CHCCO* dissociation into CHC* and CO* on Rh(100) | RPBE//rev-vdW-DF2 (remark: not checked against measurements) | reaction energy relative to isolated adsorbed species, without coadsorbate interactions: -0.92 eV
N$_2$O* → NO* + N* on Ir(111) precovered with 9.7 O/nm², periodic surface cell of 1.03 square nanometres | r2SCAN+rVV10//rev-vdW-DF2 (remark: not checked against measurements; the layer rearranges into a higher form than its reference, and a lower one may exist; the search may have missed a lower arrangement of the layer) | reaction energy relative to isolated adsorbed species, without coadsorbate interactions: 0.52 eV
the reaction CHCHCCHCHCC* → CHCHCCHCH* + C2* on Al-terminated NiAl(100) | RPBE//rev-vdW-DF2 (remark: not checked against measurements) | reaction energy relative to isolated adsorbed species, without coadsorbate interactions: -0.25 eV
cyclo[CH(O)CH$_2$CH$_2$CHCHCH$_2$CH$_2$CH]_ad + O_ad → cyclo[C(O)CH$_2$CH$_2$CHCHCH$_2$CH$_2$CH]_ad + OH_ad on the (111) surface of Pt | rev-vdW-DF2 (remark: not checked against measurements) | reaction energy relative to isolated adsorbed species, without coadsorbate interactions: -0.85 eV
reaction AlH2(N(CH3)3)* → AlH(N(CH3)3)* + H* on Al/Cu-terminated θ-CuAl2(101) | rev-vdW-DF2 (remark: this method puts whole depositions too far uphill) | reaction energy relative to isolated adsorbed species, without coadsorbate interactions: -0.20 eV
CH$_2$CCHC* dissociation to CHCCHC* + H* on the RuAl(110) surface exposing both Al and Ru | rev-vdW-DF2 (remark: not checked against measurements) | reaction energy relative to isolated adsorbed species, without coadsorbate interactions: -0.34 eV
clean silicon (111) surface with a 2×2 array of adatoms, reaction PH2C(CH3)3(g) → PHC(CH3)3* + H* (dissociative adsorption; PHC(CH3)3 goes to the Si rest atom and H to the Si adatom) at an adatom and the nearest rest atom (bare Si and bare Si), 1.54 nm² simulation cell | RPBE//r2SCAN+rVV10 (remark: not checked against measurements) | reaction energy relative to the separated reactants: -1.09 eV
low-cristobalite SiO$_2$(101) carrying 4.9 single (Q³) SiOH groups per 100 Å², reaction Sn-O-H* + Ti(OMe)4 → Sn-O-Ti(OMe)3* + MeOH (next cycle's ligand exchange; following O-H* + SnCl4 → O-SnCl3* + HCl and then O-SnCl3* + H2O → O-SnCl2(OH)* + HCl and then O-SnCl2(OH)* + H2O → O-SnCl(OH)2* + HCl and then O-SnCl(OH)2* + H2O → O-Sn(OH)3* + HCl; the grafted Sn is bonded to one O and one OH of the surface), computational cell spanning 1.63 nm^2 | HSE06-D3(BJ)//r2SCAN+rVV10 (remark: not checked against measurements; other bonds change too; the starting surface has a lower form) | net energy change from isolated reactants to isolated products: -0.40 eV | ΔE$_{rxn}$ from separated reactants to products still adsorbed on the surface: -1.36 eV | ΔE for desorption of the volatile product: 0.96 eV